the gas-phase dissociative electron attachment e⁻ + MoEtCl4 → MoEtCl3 + Cl⁻ was studied in PBE0-D3(BJ)//ωB97X-D3(BJ) (remark: not checked against measurements), where its thermochemical threshold energy at 0 K equals -1.36 eV.
Within PBE0-D3(BJ)//ωB97X-D3(BJ), dissociative electron ionisation of isolated Ir(CO) (products: Ir⁺, CO, 2 e⁻) (remark: not checked against measurements; a ground state's spin is unsure) is found to have a thermochemical threshold energy at 0 K of 11.68 eV.
Within PBE0-D3(BJ)//ωB97X-D3(BJ), the gas-phase dissociative electron attachment e⁻ + Hf(NEt2)3 → Hf(NEt2)2⁻ + NEt2 (remark: not checked against measurements) is found to have a thermochemical threshold energy at 0 K of 3.77 eV.
Within ωB97M-V//ωB97X-D3(BJ), the gas-phase EI fragmentation pathway IrO(OH)<sub>2</sub> + e⁻ → [IrO(OH)]⁺ + OH + 2e⁻ (remark: not checked against measurements) is found to have a thermochemical threshold energy at 0 K of 12.62 eV.
Within B2GP-PLYP-D3(BJ)//ωB97X-D3(BJ), the gas-phase dissociative ionization e⁻ + TiCl(OMe)2 → TiCl(OMe) + OCH3⁺ (rearranged) + 2 e⁻ (remark: not checked against measurements) is found to have a thermochemical threshold energy at 0 K of 11.82 eV.
Within PBE0-D3(BJ)//ωB97X-D3(BJ), the gas-phase dissociative ionization e⁻ + GaMe2(dmae) → GaMe2 + dmae⁺ (rearranged) + 2 e⁻ (dmae: 2-dimethylaminoethoxo) (remark: not checked against measurements) is found to have a thermochemical threshold energy at 0 K of 9.49 eV.
Within CCSD(T)//ωB97X-D3(BJ), the Cl⁻ + HfFCl<sub>2</sub>⁺ ion-pair channel of gas-phase HfFCl<sub>3</sub> under electron impact (remark: not checked against measurements) is found to have a thermochemical threshold energy at 0 K of 9.59 eV.
the F⁻ + WO<sub>2</sub>⁺ ion-pair channel of gas-phase WO<sub>2</sub>F under electron impact was studied in PBE0-D3(BJ)//ωB97X-D3(BJ) (remark: not checked against measurements), where its thermochemical threshold energy at 0 K equals 11.69 eV.